Neutral interstitial lithium (Li_{i}) in Cr3 O8 W1 (Cmmm) (periodic cell with 24 atoms) was studied in PBE, where its density of states within about 0.4 eV of the Fermi level equals 0.270 states/eV per atom, its spin polarisation near the Fermi level equals 60.99 %, its net spin moment of the cell equals 16.56 μB and its largest spin moment on one atom equals 2.545 μB. N6 Nb2 Ta3 V1 (P3) was studied in PBE, where its density of states within about 0.4 eV of the Fermi level equals 0.161 states/eV per atom. P substituting for C in Nb2SC MAX phase (P63/mmc) (1 in 8) was studied in LAK, where its density of states within about 0.4 eV of the Fermi level equals 0.447 states/eV per atom. Within PBE, a manganese dopant on an iridium site (Mn_{Ir}) in Ga3 Ir1 (P42/mnm) (12.5% Mn substitution) is found to have a density of states within about 0.4 eV of the Fermi level of 0.294 states/eV per atom. A copper dopant on a cobalt site (Cu_{Co}) (next to 4 Fe and 8 Ni) in Co4 Fe2 Mn1 Ni5 (Pmmm) (12.5% Cu substitution) was studied in r2SCAN, where its density of states within about 0.4 eV of the Fermi level equals 0.682 states/eV per atom, its spin polarisation near the Fermi level equals -53.59 %, its net spin moment of the cell equals 37.05 μB and its largest spin moment on one atom equals 3.255 μB. Neutral manganese on the aluminum site (Mn_{Al}) in Cu2Sb-type manganese aluminum germanide (P4/nmm) (periodic cell with 24 atoms) was studied in PBEsol, where its density of states within about 0.4 eV of the Fermi level equals 0.578 states/eV per atom, its spin polarisation near the Fermi level equals -25.61 %, its net spin moment of the cell equals 17.04 μB and its largest spin moment on one atom equals 2.814 μB. Within LDA, a neutral Ni vacancy in NiFe (R-3m) (32-atom cell) is found to have a density of states within about 0.4 eV of the Fermi level of 1.310 states/eV per atom, a spin polarisation near the Fermi level of -24.39 %, a net spin moment of the cell of 46.38 μB and a largest spin moment on one atom of 2.292 μB. Within r2SCAN, neutral interstitial copper (Cu_{i}) in 1T-titanium disulphide (periodic cell with 27 atoms) (remark: doubtful) is found to have a density of states within about 0.4 eV of the Fermi level of 0.217 states/eV per atom. Within TPSS, neutral interstitial hydrogen (H_{i}) in α-zirconium (P63/mmc) (periodic cell with 36 atoms) is found to have a density of states within about 0.4 eV of the Fermi level of 1.100 states/eV per atom. An aluminum dopant on a zinc site (Al_{Zn}) in Ca1 Sb2 Zn2 (P-3m1) (1 of 12 replaced) was studied in PBEsol (remark: doubtful), where its density of states within about 0.4 eV of the Fermi level equals 0.135 states/eV per atom. Within PBE, the neutral carbon vacancy (V_{C}) in C1 N1 Zr2 (Pmmm) (+3% equibiaxial strain in (100) ∥ cubic {110}, supercell size: 32 atoms) is found to have a density of states within about 0.4 eV of the Fermi level of 0.276 states/eV per atom. Neutral zirconium on the niobium site (Zr_{Nb}) in Mo1 N4 Nb1 Zr2 (Pmm2) (periodic cell with 32 atoms) was studied in LDA, where its density of states within about 0.4 eV of the Fermi level equals 0.381 states/eV per atom. ordered Hf0.25Zr0.75N (P-3m1) was studied in LDA (VWN), where its density of states within about 0.4 eV of the Fermi level equals 0.261 states/eV per atom. The neutral oxygen vacancy (V_{O}) (next to 1 Fe, 2 Ni and 1 Zn) in Fe1 Ni1 O4 Zn1 (Imma) (periodic cell with 28 atoms) was studied in PBE, where its density of states within about 0.4 eV of the Fermi level equals 0.482 states/eV per atom, its net spin moment of the cell equals 0.001 μB and its largest spin moment on one atom equals 1.523 μB. Within PBEsol, Ga1 Th1 (Pnma) is found to have a density of states within about 0.4 eV of the Fermi level of 0.870 states/eV per atom. A neutral K vacancy in K2RuMoO6 (P4/mmm) (30-atom cell) was studied in PBE, where its density of states within about 0.4 eV of the Fermi level equals 0.342 states/eV per atom.